BN in F-43m, Sb on B's site, neutral, 1e20 defects/cm³ / r2SCAN + T-matrix and Boltzmann transport (remark: this method missed its lab check) / mode-averaged phonon scattering rate at 3 THz due solely to defect-induced mass disorder: 2.8 ns⁻¹ / mode-averaged phonon scattering rate at 4 THz due solely to defect-induced mass disorder: 15 ns⁻¹ / mode-averaged phonon scattering rate at 6 THz due solely to defect-induced mass disorder: 660 ns⁻¹ / mode-averaged phonon scattering rate at 8 THz due solely to defect-induced mass disorder: 250 ns⁻¹ / mode-averaged phonon scattering rate at 12 THz due solely to defect-induced mass disorder: 66 ns⁻¹ / mode-averaged phonon scattering rate at 16 THz due solely to defect-induced mass disorder: 57 ns⁻¹
180° domain wall parallel to (10-10) in Al0.833Y0.083B0.083N (wurtzite, P6_3mc), IDB* (zigzag) domain wall, one random supercell of 216 sites, no configurational averaging / r2SCAN+rVV10 (remark: not checked against measurements; the walls aren't all flat) / domain-wall energy: 230 mJ/m² / average Peierls-type barrier for one-step motion of a flat domain wall: 544 mJ/m²
(Zn, Hf)-codoped w-GaN with Zn on 8.33% and Hf on 8.33% of cation sites, (0001)-oriented film at -2% biaxial strain, single Ga40Zn4Hf4N48 special quasirandom structure, monodomain / r2SCAN+rVV10 (remark: not checked against measurements) / elastic constant C11: 358 GPa / elastic constant C12: 165 GPa / elastic constant C13: 118 GPa / elastic constant C33: 379 GPa / elastic constant C44: 79 GPa
PdAl in P2_13, #198, off-center substitutional Cl at the Pd site / LAK + defect scattering theory (remark: not checked against measurements) / dilute-limit defect resistivity per at.%: 53.6 μΩ cm per at.%
gaseous CF2BrI, name: bromodifluoroiodomethane / B2GP-PLYP-D3(BJ)//ωB97X-D3(BJ) / IE_v: 10.05 eV / ionization energy (adiabatic): 9.87 eV
Mo3Si in Pm-3n, #223, oxygen in an interstitial position, minimum-energy configuration, O uptake from O2 gas / PBEsol on rescaled r2SCAN geometries (remark: not checked against measurements) / E_sol (no ZPE): 0.54 eV / dissolution energy with r2SCAN zero-point correction: 0.60 eV
antipolar Pbca polymorph of Hf0.5Zr0.5O2 co-substituted with aluminum (6.25% of metal sites) and silicon (3.12% of metal sites) and compensated by oxygen vacancies (1.56% of oxygen sites), no applied stress, one SQS realization with cell contents Zr15Hf14Al2SiO63 / r2SCAN+rVV10 / mean atomic charge of Al from Bader analysis: 2.60 e / mean atomic charge of Hf from Bader analysis: 2.73 e / mean atomic charge of Zr from Bader analysis: 2.69 e / mean atomic charge of Si from Bader analysis: 3.31 e / mean atomic charge of O from Bader analysis: -1.38 e
Al(CH3)3 adsorbed on Mo(321) / detailed balance with unit sticking on r2SCAN+rVV10//rev-vdW-DF2 (remark: the same calculation in rev-vdW-DF2 missed its lab check on binding energies; some starts fell apart, so it may be short-lived) / log10 of the desorption rate constant in s⁻¹ at 200 °C: -11.7 / log10 of the desorption rate constant in s⁻¹ at 300 °C: -6.5 / log10 of the desorption rate constant in s⁻¹ at 400 °C: -2.9